Simulation summary

Compound & Symmetry & Case & Method & Mean transverse strain ε_trans [%] \\
\hline
tetragonal GeO4Si & No. 109 & uniaxial strain ε = +0.75% along [001] & DFT-PBEsol & -0.247 \\
trigonal Bi2CaMg2 & No. 164 & uniaxial strain ε = -0.5% along [1-100] & DFT-PBEsol & 0.136 \\
tetragonal Ba2NbO6Zr & No. 123 & uniaxial strain ε = -4.5% along [001] & DFT-PBE & 1.159 \\
rhombohedral Cd2S3Se2Zn3 & No. 160 & uniaxial strain ε = +1.5% along [0001] & DFT-r2SCAN & -0.430 \\
tetragonal B2GaN4Sc & No. 111 & uniaxial strain ε = +0.8% along [110] & DFT-PBEsol & -0.170 \\
Zn6SeTe5 & P3m1 & +2% uniaxial strain along [1-100] & DFT-PBEsol & -0.547 \\
rhombohedral CGeSn2 & No. 160 & uniaxial strain ε = +1% along [1-100] & DFT-PBEsol & -0.276 \\
rhombohedral C5WZr4 & No. 166 & uniaxial strain ε = +1.5% along [0001] & DFT-PBEsol & -0.373 \\
wurtzite magnesium telluride & No. 186 & uniaxial strain ε = +3% along [1-100] & DFT-PBEsol & -1.064 \\
α-silicon nitride & No. 159 & uniaxial strain ε = -2% along [1-100] & DFT-PBEsol & 0.519 \\
rhombohedral Ca2IP & No. 166 & uniaxial strain ε = +2.4% along [11-20] & DFT-PBE & -0.555 \\
rhombohedral InO6ScZn3 & No. 160 & uniaxial strain ε = +3% along [11-20] & DFT-r2SCAN & -1.152 \\
D88 pentamolybdenum trisilicide & - & uniaxial strain ε = -2% along [0001] & DFT-r2SCAN & 0.545 \\
Ba2Mn3As2O2 & I-4m2 & -2% uniaxial strain along [110] & DFT-PBEsol & 0.586 \\
tetragonal Br5LiNa4 & No. 139 & uniaxial strain ε = +0.5% along [001] & DFT-PBE & -0.111 \\
rhombohedral InN2Sc & No. 166 & uniaxial strain ε = +1.6% along [0001] & DFT-PBEsol & -0.313 \\